According to DFT-r2SCAN, Ca2ZrO4 (space group Cmc21) has a volume of 13.2 Å³ per atom.
At the r2SCAN+rVV10 level, AgBiP2Se6 (space group R3) shows a density of 5.52 g/cm³, an energy above competing phases of -17 meV/atom and a cohesive energy of 3.14 eV/atom.
According to DFT-PBE, MgBe2Cl6 (space group Fdd2) has a density of 1.62 g/cm³ and a cohesive energy of 3.53 eV/atom.
At the DFT-PBE level, NaEuGdF6 (space group P3) shows a volume of 13.9 Å³ per atom.
According to DFT-r2SCAN, ZrTi8 (space group P6/mmm) has an energy of formation of 0.02 eV per atom.
At the DFT-r2SCAN level, Ca4Rh3Ir3Al2 (space group P-6m2) shows an energy of formation of -0.64 eV per atom.
At the r2SCAN+D4 level, ε-bismuth trioxide shows an energy of formation of -1.32 eV per atom. When Bi2O3 (monoclinic, P21/c) is measured, the formation enthalpy is -574 kJ/mol, or -1.19 eV/atom (298 K).
According to DFT-r2SCAN, GdNi3 (space group R-3m) has a bulk modulus of 139 GPa.
At the r2SCAN+U level, Co2F5 (space group Cm) shows a density of 4.06 g/cm³ and an energy above competing phases of 87 meV/atom.
At the DFT-HSE06 level, BaSr3S2F4 (space group Pm) shows an energy of formation of -3.34 eV per atom.
According to DFT-r2SCAN, Ba2FeTiO6 (space group R3m) has a volume of 13.3 Å³ per atom.
According to r2SCAN+rVV10, Rb2MgBr2Cl2 (space group I4/mmm) has a theoretical band gap of 5.13 eV.
At the DFT-r2SCAN level, Lu4Zn15 (space group C2/m) shows a bulk modulus of 88 GPa.
At the DFT-HSE06 level, NaLiP2O6 (space group C2) shows a volume of 13.9 Å³ per atom.
At the DFT-r2SCAN level, CsNaPdH2 (space group Cmcm) shows an energy of formation of -0.28 eV per atom.
According to r2SCAN+rVV10, caesium hydride (space group P63/mmc) has a density of 3.69 g/cm³ and a cohesive energy of 1.85 eV/atom. In the lab, CsH (Fm-3m) shows a cohesive energy of 82.7 kcal/mol, or 1.79 eV per atom (298 K). In the lab, CsH (rock salt, Fm-3m) shows a density of 3.42 g/cm³ (direct determination).
According to r2SCAN+U, Ni2Mn3Ti3O12 (space group R3) (remark: the magnetic order is undecided) has a largest atomic moment of 4.12 μB, a magnetisation of 0.62 T and a lead of parallel spins over the best other order of -11 meV per magnetic atom.
At the DFT-r2SCAN level, TlAlSiO4 (space group Pnma) shows an energy of formation of -2.71 eV per atom.
According to DFT-r2SCAN, Zr2RhIn8 (space group P4/mmm) has an energy of formation of -0.35 eV per atom.
At the DFT-r2SCAN level, NiMnO(SO4) (space group C2/m) shows an energy of formation of -1.50 eV per atom.
According to r2SCAN+rVV10, AgAuSe (space group Cmcm) has a density of 9.35 g/cm³, an energy above competing phases of 48 meV/atom and a cohesive energy of 3.29 eV/atom.
At the DFT-r2SCAN level, SrCu(SeO3)2 (space group C2/c) shows a density of 4.39 g/cm³, an energy above competing phases of -10 meV/atom and a cohesive energy of 4.22 eV/atom.
According to DFT-PBE, CrMoI6 (space group Fdd2) has an energy of formation of -0.31 eV per atom.
According to DFT-r2SCAN, LaPt2Si2 (space group P4/nmm) has an energy of formation of -1.19 eV per atom.